{"formula": "Cu3Ni3Sn2", "sg": "P-6m2", "case": "1/1 superlattice", "xc": "SCAN+rVV10", "R(589 nm) [%]": 52.38, "real part of the complex refractive index at 589 nm": 2.464, "absorption index k at 589 nm": 2.949, "real part of the complex refractive index at 193 nm": 1.579, "absorption index k at 193 nm": 2.088}
{"formula": "Hf2TaWSi2", "sg": "P2_1/m", "case": "4/4 superlattice", "xc": "DFT (r2SCAN)", "R(589 nm) [%]": 51.96, "real part of the complex refractive index at 589 nm": 3.598, "absorption index k at 589 nm": 2.970, "real part of the complex refractive index at 193 nm": 2.030, "absorption index k at 193 nm": 2.025}
{"formula": "rock-salt CdTe", "sg": "Fm-3m", "xc": "DFT-PBEsol", "R(589 nm) [%]": 44.13, "real part of the complex refractive index at 589 nm": 4.746, "real part of the complex refractive index at 193 nm": 1.760, "observed": "CdTe (F-43m): refractive index 2.8 (at 1060 nm, 298 K)"}
{"formula": "Hg3ZnS2Te2", "sg": "P3m1", "xc": "TASK", "R(589 nm) [%]": 24.93, "real part of the complex refractive index at 589 nm": 2.938, "absorption index k at 589 nm": 0.382, "real part of the complex refractive index at 193 nm": 2.160, "absorption index k at 193 nm": 1.101}
{"formula": "FeRuSi4", "sg": "P4/mmm", "case": "1/1 superlattice", "xc": "DFT (LDA)", "R(589 nm) [%]": 42.36, "real part of the complex refractive index at 589 nm": 3.866, "absorption index k at 589 nm": 1.775, "real part of the complex refractive index at 193 nm": 2.410, "absorption index k at 193 nm": 2.695}
{"formula": "AgCuCdSnS4", "sg": "I-4", "xc": "DFT-PBEsol", "R(589 nm) [%]": 21.34, "real part of the complex refractive index at 589 nm": 2.437, "absorption index k at 589 nm": 0.762, "real part of the complex refractive index at 193 nm": 2.083, "absorption index k at 193 nm": 1.884}
{"formula": "UCo4Sn", "sg": "F-43m", "xc": "DFT-PBEsol", "R(589 nm) [%]": 62.35, "real part of the complex refractive index at 589 nm": 3.652, "absorption index k at 589 nm": 4.143, "real part of the complex refractive index at 193 nm": 1.346, "absorption index k at 193 nm": 2.392}
{"formula": "Nb5V5Pd2", "sg": "Pmmm", "case": "1/1 superlattice", "xc": "AM05", "R(589 nm) [%]": 63.80, "real part of the complex refractive index at 589 nm": 3.030, "absorption index k at 589 nm": 4.152, "real part of the complex refractive index at 193 nm": 0.847, "absorption index k at 193 nm": 2.583}
{"formula": "IrSn2", "sg": "Fm-3m", "xc": "AM05", "R(589 nm) [%]": 50.92, "real part of the complex refractive index at 589 nm": 2.389, "absorption index k at 589 nm": 2.826, "real part of the complex refractive index at 193 nm": 1.306, "absorption index k at 193 nm": 2.580}
{"formula": "Cd2Ti4SiC", "sg": "P2/m", "case": "1/1 superlattice", "xc": "DFT (r2SCAN)", "R(589 nm) [%]": 52.47, "real part of the complex refractive index at 589 nm": 2.926, "absorption index k at 589 nm": 3.035, "real part of the complex refractive index at 193 nm": 1.163, "absorption index k at 193 nm": 2.244}
{"formula": "InAl2NAsP", "sg": "Pm", "case": "1/1 superlattice", "xc": "EV93", "R(589 nm) [%]": 26.69, "real part of the complex refractive index at 589 nm": 3.108, "absorption index k at 589 nm": 0.287, "real part of the complex refractive index at 193 nm": 1.860, "absorption index k at 193 nm": 2.345}
{"formula": "Ag3Sn", "sg": "Imm2", "xc": "DFT (r2SCAN)", "R(589 nm) [%]": 75.72, "real part of the complex refractive index at 589 nm": 1.806, "absorption index k at 589 nm": 4.677, "real part of the complex refractive index at 193 nm": 0.923, "absorption index k at 193 nm": 1.581}
{"formula": "Cr4In", "sg": "I4/m", "xc": "r²SCAN-L", "remark": "not the ground state; doubtful", "R(589 nm) [%]": 66.12, "real part of the complex refractive index at 589 nm": 4.809, "absorption index k at 589 nm": 4.800, "real part of the complex refractive index at 193 nm": 1.410, "absorption index k at 193 nm": 2.526}
{"formula": "TaCo4Cu", "sg": "F-43m", "xc": "DFT (r2SCAN)", "R(589 nm) [%]": 57.71, "real part of the complex refractive index at 589 nm": 3.174, "real part of the complex refractive index at 193 nm": 1.081}
{"formula": "ScTiGe", "sg": "P4/nmm", "xc": "DFT (r2SCAN)", "R(589 nm) [%]": 50.19, "real part of the complex refractive index at 589 nm": 3.738, "absorption index k at 589 nm": 2.751, "real part of the complex refractive index at 193 nm": 1.849, "absorption index k at 193 nm": 2.352}
{"formula": "TaZn2Tl", "sg": "P4/mmm", "xc": "DFT-PBEsol", "R(589 nm) [%]": 53.66, "real part of the complex refractive index at 589 nm": 3.874, "absorption index k at 589 nm": 3.112, "real part of the complex refractive index at 193 nm": 1.146, "absorption index k at 193 nm": 3.122}